At the GGA-PBEsol level, SnPbZrNbO6 (Imm2, No. 44) shows a formation energy of -2.29 eV atom⁻¹.
According to rVV10, BaPd2PSb (P4mm, No. 99) has a formation energy of -0.70 eV atom⁻¹.
According to PET-OMat-S (machine-learned potential), TiNb5 (P2/m, No. 10) has a formation energy of 0.01 eV atom⁻¹.
At the r²SCAN level, AlSiGeNbO8 (I-4m2, No. 119) shows a formation energy of -2.61 eV atom⁻¹.
According to r²SCAN, Y3InN4 (C2/m, No. 12) (ordered C2/m structure with 46% unlike-atom pairs) has a formation energy of -1.50 eV atom⁻¹.
At the r2SCAN+rVV10 level, PtNiTe2 (R3m) (remark: doubtful: it includes the strain energy of another functional's geometry) shows a formation energy of -0.24 eV atom⁻¹.
According to r²SCAN, ordered Hf0.25Zr0.75N (R-3m, No. 166) (remark: doubtful: it includes the strain energy of another functional's geometry) has a formation energy of -1.99 eV atom⁻¹.
According to SCAN, BiAlO3 (I4/mcm, No. 140) has a formation energy of -2.27 eV atom⁻¹.
According to PET-MAD-S 1.6 (machine-learned potential), ordered In0.5Al1.5BN3 (P3m1, No. 156) has a formation energy of -0.86 eV atom⁻¹.
According to MS2, Lu2ScTl9 (P-3m1, No. 164) (remark: doubtful: it includes the strain energy of another functional's geometry) has a formation energy of -0.19 eV atom⁻¹.
At the PET-OMAD-S (machine-learned potential) level, CSi9 (Imm2, No. 44) shows a formation energy of 0.09 eV atom⁻¹.
According to r²SCAN, Sr3SeTe2 (P-6m2, No. 187) has a formation energy of -2.06 eV atom⁻¹.